crystal; symmetry; system; functional; formation energy [eV]
TiHf₂SSe₅; P3m1; neutral S vacancy (VS), 36-site supercell, all Δμ = 0 relative to the elemental phases; MACE-MPA-0+D3(BJ) (machine-learned potential); 3.95